Q: What does DFT-PBEsol give for a (010) slab of MoTi [Cmmm] (13.9 Å thin film)?
A: The average nearest-neighbour interatomic distance is 2.641 Å, the film thickness measured between the outermost atomic centers is 11.54 Å and the shortest interatomic contact is 2.639 Å.

Task: estimate the PET-OMat-S (machine-learned potential) result for the (001) surface of ZrGeO4 [I41/a] (5.3 Å film).
Answer: surface energy 0.82 J/m2

Task: estimate the PBE+D3(BJ) result for a neutral Se vacancy (site 3 of 4) in NbMoSe4 [P-3m1] (36-atom cell) (remark: doubtful).
Answer: mean density of states in a window of roughly ±0.4 eV centred on EF 0.379 states/eV per atom

Task: estimate the DFT-PBE result for a (11-20) slab of HfN2V [P-6m2] (8.8 Å thin film).
Answer: work function φ 3.77 eV

Task: estimate the DFT-PBEsol result for the V_Br× defect in ordered AgCl0.5Br0.5 [R-3m] (in-plane biaxial strain of -1.5%, (0001) orientation (pseudocubic {111}), 28-atom simulation cell, elemental phases as reference) (remark: doubtful: it includes the strain energy of another functional's geometry).
Answer: formation enthalpy 2.75 eV

Task: estimate the PW91 result for a (010) slab of MnP-type platinum silicide (3.6 Å thin film) (remark: doubtful: it includes the strain energy of another functional's geometry).
Answer: surface energy 1.09 J/m2

Q: What does DFT (LDA) give for Na4CaCS [P-6m2]?
A: The mean density of states in a window of roughly ±0.4 eV centred on EF is 0.123 states/eV per atom.

Q: What does DFT-r2SCAN give for HfO4Sn [P21/c]?
A: The mean atomic volume is 12.3 Å3/atom.

Task: estimate the DFT-PBEsol result for a neutral Pb vacancy in Li2MgPb [Fm-3m] (32-atom cell, from the pure elements) (remark: doubtful).
Answer: formation enthalpy 1.84 eV

Task: estimate the DFT-PBE result for C3GeSi4 [I-42m].
Answer: lattice constant a 4.695 Å and length of lattice vector c 9.257 Å

Task: estimate the AM05 result for the Al_Si defect in ordered Ni2Ge0.5Si0.5 [Pmn21] (site fraction 1/4) (remark: doubtful: it includes the strain energy of another functional's geometry).
Answer: substitution energy 0.23 eV

Q: What does HSE06@PBE give for MgSSeZn [P3m1]?
A: The theoretical lowest direct band-gap energy E_dir is 2.598 eV.